DFT results

According to r2SCAN molecular dynamics, one impact of a neutral 50 eV Ar atom on bare W(110) (incident at 75° from the normal, on a line that passes 1.79 Å from W at the top and 1.24 Å from W at the top, slab at 0 K) (remark: not checked against measurements; one trajectory, not a mean) has a number of substrate bonds left broken of 0.00.
At the r2SCAN molecular dynamics level, one impact of a neutral 25 eV Ar atom on β-Si<sub>3</sub>N<sub>4</sub>(0001) functionalized with 6.0 Si–H bonds per nm² and 6.0 NH per nm² (incident along the normal, aimed at a point 0.1 Å from the highest Si atom, on a line that passes 0.90 Å from H 1.0 Å above the top and 0.10 Å from Si 0.1 Å below the top, slab at 0 K) (remark: not checked against measurements; one trajectory, not a mean) shows a number of substrate bonds left broken of 0.00.
According to r2SCAN molecular dynamics, one impact of a neutral 25 eV Ar atom on tetragonal α-cristobalite SiO<sub>2</sub>(101) with 4.9 singly hydroxylated Si per nm² (incident along the normal, aimed at a point 0.1 Å from the highest Si atom, on a line that passes 0.87 Å from O at the top and 1.68 Å from H 0.1 Å above the top, slab at 0 K) (remark: not checked against measurements; a longer run might end differently; one trajectory, not a mean) has a number of substrate bonds left broken of 0.00.
According to RPBE molecular dynamics, one impact of a neutral 35 eV Ar atom on bare amorphous InGaZnO<sub>4</sub> (incident along the normal, aimed at a point 0.1 Å from the middle of the widest gap between the top atoms, on a line that passes 1.13 Å from O 1.8 Å below the top and 1.83 Å from Zn 2.4 Å below the top, slab at 0 K) (remark: not checked against measurements; one trajectory, not a mean; a learned potential made the glass) has a number of the slab's bonds left broken between the atoms that remain, after relaxing of 11 and a count of newly formed bonds among the remaining slab atoms after relaxation of 10.
At the r2SCAN molecular dynamics level, one impact of a neutral 15 eV Ar atom on bare amorphous Al<sub>2</sub>O<sub>3</sub> (incident along the normal, aimed at a point 0.1 Å from the highest Al atom, on a line that passes 0.10 Å from Al 0.5 Å below the top and 1.69 Å from O at the top, slab at 0 K) (remark: not checked against measurements; one trajectory, not a mean; a learned potential made the glass) shows a number of the slab's bonds left broken between the atoms that remain, after relaxing of 1 and a count of newly formed bonds among the remaining slab atoms after relaxation of 3.
At the r2SCAN molecular dynamics level, one impact of a neutral 25 eV Ar atom on Si(100)-(2×1), with one Cl on each dimer atom, after 6.8 exchanges per nm² of Cl for F (incident along the normal, aimed at a point 0.1 Å from the highest Si atom, on a line that passes 0.59 Å from F 1.5 Å above the top and 0.10 Å from Si at the top, slab at 0 K) (remark: not checked against measurements; one trajectory, not a mean) shows a number of the slab's bonds left broken between the atoms that remain, after relaxing of 2 and a count of newly formed bonds among the remaining slab atoms after relaxation of 2.
According to RPBE molecular dynamics, one impact of a neutral 50 eV Ar atom on fluorinated monoclinic HfO2(-111), with 18.3 F per nm², after adding 6.1 HF per nm² (incident along the normal, on a line that passes 1.12 Å from H 2.2 Å below the top and 0.58 Å from O 2.9 Å below the top, slab at 0 K) (remark: not checked against measurements; one trajectory, not a mean) has a number of the slab's bonds left broken between the atoms that remain, after relaxing of 12 and a count of newly formed bonds among the remaining slab atoms after relaxation of 9.